DFT results

At the RPBE//r2SCAN+rVV10 level, the reaction Sn* + MoF6(g) → [1 Mo in Sn's place, with 2 F adsorbed]* + SnF4(g) at a top Sn atom (originally bonded to 5 O) on SnO2 (rutile, P4₂/mnm, clean (110) surface) (1.29 nm² cell) (remark: not checked against measurements; sensitive to the slab's thickness) shows a reaction energy for the conversion step of -0.23 eV.
At the r2SCAN+rVV10 level, the reaction In* + BF3(g) → [1 B in In's place]* + InF3(g) at a top In atom (originally bonded to 5 O) on clean (111) surface of bixbyite In2O3 (1.78 nm² cell) (remark: not checked against measurements) shows a reaction energy for the conversion step of 3.83 eV.
At the ωB97M-V//r2SCAN+rVV10 level, the reaction Zn* + SnCl4(g) → [1 Sn in Zn's place, with 2 Cl adsorbed]* + ZnCl2(g) at a top Zn atom (originally bonded to 3 O) on bare wurtzite ZnO(10-10) (1.34 nm² cell) (remark: not checked against measurements) shows a reaction energy for the conversion step of -1.75 eV.
At the HSE06-D3(BJ)//r2SCAN+rVV10 level, the reaction Al* + SiBr4(g) → [1 Si in Al's place, with 1 Br adsorbed]* + AlBr3(g) at a top Al atom (originally bonded to 3 O) on bare (0001) surface of α-Al2O3 (1.37 nm² cell) (remark: not checked against measurements) shows a reaction energy for the conversion step of -1.92 eV.
According to RPBE//r2SCAN+rVV10, the reaction Mg* + TaCl5(g) → [1 Ta in Mg's place, with 3 Cl adsorbed]* + MgCl2(g) at a top Mg atom (originally bonded to 5 O) on clean (100) surface of MgO (1.41 nm² cell) (remark: not checked against measurements) has a reaction energy for the conversion step of -0.90 eV.
At the rev-vdW-DF2//r2SCAN+rVV10 level, the reaction Mn* + Zn(CH3)2(g) → [1 Zn in Mn's place]* + Mn(CH3)2(g) at a top Mn atom (originally bonded to 5 O) on clean (100) surface of MnO (1.35 nm² cell) (remark: not checked against measurements) shows a reaction energy for the conversion step of 2.32 eV.
At the r2SCAN+rVV10 level, the reaction Hf* + TiCl4(g) → [1 Ti in Hf's place]* + HfCl4(g) at a top Hf atom (originally bonded to 6 O) on clean (-111)-oriented slab of monoclinic HfO2 (1.31 nm² cell) (remark: not checked against measurements) shows a reaction energy for the conversion step of 0.73 eV.
According to rev-vdW-DF2//r2SCAN+rVV10, the reaction Cu* + SiCl4(g) → [1 Si in Cu's place, with 3 Cl adsorbed]* + CuCl(g) at a top Cu atom (originally bonded to 1 O) on clean (111) surface of Cu2O (1.24 nm² cell) (remark: not checked against measurements) has a reaction energy for the conversion step of -2.71 eV.
According to ωB97M-V//r2SCAN+rVV10, the reaction Si* + HfCl4(g) → [1 Hf in Si's place]* + SiCl4(g) at a top Si atom (originally bonded to 4 O) on amorphous SiO2 bearing 1.4 free OH groups per nm² (1.45 nm² cell) (remark: not checked against measurements; one patch of a glass that a learned potential made; the site is in a strained three-membered ring; the surface is metastable, as it has a lower form) has a reaction energy for the conversion step of 0.82 eV.
According to HSE06-D3(BJ)//r2SCAN+rVV10, the reaction Ti* + 2 Al(CH3)3(g) → [2 Al in Ti's place, with 2 CH3 adsorbed]* + Ti(CH3)4(g) at a top Ti atom (originally bonded to 5 O) on bare anatase TiO2(101) (1.55 nm² cell) (remark: not checked against measurements; a state may be metastable) has a reaction energy for the conversion step of -1.46 eV.
According to RPBE//r2SCAN+rVV10, the reaction La* + TiCl4(g) → [1 Ti in La's place, with 1 Cl adsorbed]* + LaCl3(g) at a top La atom (originally bonded to 6 O) on bare hexagonal La2O3(0001) (1.20 nm² cell) (remark: not checked against measurements) has a reaction energy for the conversion step of -0.65 eV.
According to ωB97M-V//r2SCAN+rVV10, the reaction Y* + BF3(g) → [1 B in Y's place]* + YF3(g) at a top Y atom (originally bonded to 5 O) on clean (111) surface of bixbyite Y2O3 (1.94 nm² cell) (remark: not checked against measurements) has a reaction energy for the conversion step of 2.66 eV.
At the rev-vdW-DF2//r2SCAN+rVV10 level, the reaction Cu* + TiCl4(g) → [1 Ti in Cu's place, with 2 Cl adsorbed]* + CuCl2(g) at a top Cu atom (originally bonded to 3 O) on clean (111) surface of CuO (1.39 nm² cell) (remark: not checked against measurements; another spin state is close in energy; its electronic state is in doubt; r2SCAN+rVV10 distorts this crystal's cell) shows a reaction energy for the conversion step of -0.56 eV.
At the RPBE//r2SCAN+rVV10 level, the reaction Ni* + AlCl3(g) → [1 Al in Ni's place, with 1 Cl adsorbed]* + NiCl2(g) at a top Ni atom (originally bonded to 5 O) on clean (100) surface of NiO (1.38 nm² cell) (remark: not checked against measurements) shows a reaction energy for the conversion step of -1.12 eV.
According to RPBE//r2SCAN+rVV10, the reaction Cr* + AlCl3(g) → [1 Al in Cr's place]* + CrCl3(g) at a top Cr atom (originally bonded to 5 O) on clean (01-12) surface of Cr2O3 (1.32 nm² cell) (remark: not checked against measurements) has a reaction energy for the conversion step of 0.07 eV.
According to rev-vdW-DF2//r2SCAN+rVV10, the reaction Zr* + WF6(g) → [1 W in Zr's place, with 2 F adsorbed]* + ZrF4(g) at a top Zr atom (originally bonded to 6 O) on clean (-111)-oriented slab of monoclinic ZrO2 (1.33 nm² cell) (remark: not checked against measurements) has a reaction energy for the conversion step of -1.61 eV.